DFT results

bare Ge(111), with adatoms and rest atoms (2×2), etch step PF3(g) → F (on 1 Ge) + PF2 (on 1 Ge) (PF3 breaking its P-F bond), 1.66 nm² cell by rev-vdW-DF2//r2SCAN+rVV10 (remark: not checked against measurements; a lower path may exist) => activation barrier (from the adsorbed state) 1.05 eV, transition-state energy (relative to the separated reactants) 0.75 eV, reverse barrier 0.75 eV, overall barrier (largest rise from any state to a later one) 1.05 eV
amorphous SiO2 surface with an OH density of 4.1 nm⁻², etch step (*O)2SiF2 + HF(g) + NH3(g) → (*O)SiF3 + *OH + NH3(g) (HF breaking the Si-O back bond, with NH3 as the proton's relay; once the site has reacted with 1 HF), bonded neighbors of one Si in the initial state: F (1.57 Å), F (1.57 Å), O (1.61 Å), O (1.61 Å), lateral cell area 1.45 nm² by HSE06-D3(BJ)//r2SCAN+rVV10 (remark: r2SCAN+rVV10 missed its lab check on barriers; one patch of a glass that a learned potential made; one site of one small amorphous model; the surface is metastable, as it has a lower form) => activation barrier (from the adsorbed state) 0.72 eV, transition-state energy (relative to the separated reactants) -0.83 eV, reverse barrier (from an intermediate) 0.32 eV